formula  symmetry  case  method  remark  result
Ti2B  R3m  -  MS-B86bl  -  DOS within ~0.2 eV of EF 0.682 states/eV per atom
CaScCu2Pb2  P-3m1  +1% biaxial strain in the (0001) plane  LDA  -  theoretical band gap 0.0 eV
Fr2AsOF5  I4mm  -  r²SCAN+D3(BJ)  doubtful: it includes the strain energy of another functional's geometry  formation enthalpy -2.5 eV/atom
ScAl4As5  I-4  -  AM05  -  volume 24 Å³ per atom